{"formula": "Ge1 Si1 (001) surface", "sg": "C2/c", "case": "slab thickness 5.6 Å, H-passivated", "xc": "GGA-PBE", "remark": "doubtful: it includes the strain energy of another functional's geometry", "γ (relative to bulk and molecular H2) [J m-2]": 0.449}
{"formula": "diamond-cubic germanium (001) surface", "sg": "Fd-3m", "case": "slab thickness 18.7 Å, H-passivated", "xc": "MACE-MPA-0 (machine-learned potential)", "γ (relative to bulk and molecular H2) [J m-2]": 0.563}